Calculated properties

VGe$_{2}$ (vanadium digermanide) (space group Fddd, no. 70) was studied in GGA-PBEsol, where its volume per atom equals 14.3 Å³/atom.
Within HSE, CuPS3 (space group P42/mnm) (at 3 GPa) is found to have a volume per atom of 19.7 Å³/atom.
MgIr2O6 (space group Cmmm) was studied in N12, where its volume per atom equals 10.5 Å³/atom.
MoPt$_{4}$Ni$_{3}$ (space group I4/mmm, no. 139) (at 1.5 GPa) was studied in PET-OMat-S (machine-learned potential), where its volume per atom equals 13.7 Å³/atom.